DFT results

Q: What does r2SCAN+U shifted to the HSE06 gap give for Na2PbNiO4 (P2/m)?
A: The calculated offset of the absorption onset above the band gap is 0.99 eV, the energy at which direct absorption first reaches 10 per micrometre is 3.80 eV, the direct-transition absorption coefficient α(589 nm) is 0.00 per μm and the photovoltaic efficiency limit of a 0.5 μm film from direct optical transitions is 2.7 %.

Q: What does r2SCAN shifted to the HSE06 gap give for AuLaO2 (Immm)?
A: The calculated offset of the absorption onset above the band gap is 0.87 eV, the energy at which direct absorption first reaches 10 per micrometre is 3.11 eV, the direct-transition absorption coefficient α(589 nm) is 0.088 per μm and the photovoltaic efficiency limit of a 0.5 μm film from direct optical transitions is 5.5 %.

Q: What does r2SCAN shifted to the HSE06 gap + spin-orbit coupling give for Ba6Bi2NSb (P2_1/c)?
A: The calculated offset of the absorption onset above the band gap is 0.25 eV, the energy at which direct absorption first reaches 10 per micrometre is 1.62 eV, the direct-transition absorption coefficient α(589 nm) is 31 per μm and the photovoltaic efficiency limit of a 0.5 μm film from direct optical transitions is 25.4 %.

Q: What does r2SCAN shifted to the HSE06 gap give for Cs2F6Rh (I4/mmm)?
A: The calculated offset of the absorption onset above the band gap is 2.84 eV, the energy at which direct absorption first reaches 10 per micrometre is 5.32 eV, the direct-transition absorption coefficient α(589 nm) is 0.00 per μm and the photovoltaic efficiency limit of a 0.5 μm film from direct optical transitions is 1.7 %.

Q: What does r2SCAN+rVV10 shifted to the HSE06 gap give for Rb2PuO2Br4 (C2/m)?
A: The calculated offset of the absorption onset above the band gap is 0.25 eV, the energy at which direct absorption first reaches 10 per micrometre is 2.87 eV, the direct-transition absorption coefficient α(589 nm) is 0.00 per μm and the photovoltaic efficiency limit of a 0.5 μm film from direct optical transitions is 13.5 %.

Task: estimate the r2SCAN+rVV10 shifted to the HSE06 gap result for C11H13N5NiOS4 (P2_1).
Answer: calculated offset of the absorption onset above the band gap 0.02 eV, energy at which direct absorption first reaches 10 per micrometre 2.20 eV, direct-transition absorption coefficient α(589 nm) 0.00 per μm and photovoltaic efficiency limit of a 0.5 μm film from direct optical transitions 18.1 %

Task: estimate the r2SCAN shifted to the HSE06 gap result for AgBS2 (P21).
Answer: calculated offset of the absorption onset above the band gap 0.10 eV, energy at which direct absorption first reaches 10 per micrometre 3.24 eV, direct-transition absorption coefficient α(589 nm) 0.00 per μm and photovoltaic efficiency limit of a 0.5 μm film from direct optical transitions 8.3 %

Task: estimate the r2SCAN+rVV10 shifted to the HSE06 gap result for Fr3H4K (Cmmm).
Answer: calculated offset of the absorption onset above the band gap 0.24 eV, energy at which direct absorption first reaches 10 per micrometre 3.71 eV, direct-transition absorption coefficient α(589 nm) 0.00 per μm and photovoltaic efficiency limit of a 0.5 μm film from direct optical transitions 6.8 %

Q: What does r2SCAN shifted to the HSE06 gap + spin-orbit coupling give for BiKP2S6 (P2_1)?
A: The calculated offset of the absorption onset above the band gap is 0.16 eV, the energy at which direct absorption first reaches 10 per micrometre is 2.74 eV, the direct-transition absorption coefficient α(589 nm) is 0.00 per μm and the photovoltaic efficiency limit of a 0.5 μm film from direct optical transitions is 10.8 %.

Task: estimate the r2SCAN+rVV10 shifted to the HSE06 gap result for Rb4Ce3PuSe8 (R-3m).
Answer: calculated offset of the absorption onset above the band gap 0.00 eV, energy at which direct absorption first reaches 10 per micrometre 4.31 eV, direct-transition absorption coefficient α(589 nm) 0.00 per μm and photovoltaic efficiency limit of a 0.5 μm film from direct optical transitions 5.6 %

Q: What does r2SCAN+rVV10 shifted to the HSE06 gap give for S3SiTl2 (C2/m)?
A: The calculated offset of the absorption onset above the band gap is 0.12 eV, the energy at which direct absorption first reaches 10 per micrometre is 3.09 eV, the direct-transition absorption coefficient α(589 nm) is 0.00 per μm and the photovoltaic efficiency limit of a 0.5 μm film from direct optical transitions is 9.6 %.

Task: estimate the r2SCAN shifted to the HSE06 gap result for Ag2AuNpO6 (C2/m).
Answer: calculated offset of the absorption onset above the band gap 0.21 eV, energy at which direct absorption first reaches 10 per micrometre 1.83 eV, direct-transition absorption coefficient α(589 nm) 13 per μm and photovoltaic efficiency limit of a 0.5 μm film from direct optical transitions 25.3 %